1. fcc Cu(111) / L12 Al3Lu(111) junction, written bottom/top, 16:3 surface unit cells matched, mismatch strain up to 0.4%, each crystal twisted by 30° from the previous one (close-packed rows): r2SCAN (remark: this method missed its lab check; an idealized interface) work of adhesion (between the lower Cu and the upper Al3Lu) 2.59 J/m²